First-principles data

Q: What does PBEsol give for nickel impurity at the (11-24)[1-100] symmetric tilt boundary in hexagonal close-packed ruthenium (one solute atom per 0.65 nm²) (remark: the same calculation in r2SCAN missed its lab check)?
A: The solute segregation energy to the lowest-energy site from a substitutional site in bulk Ru (negative if bound) is -0.41 eV.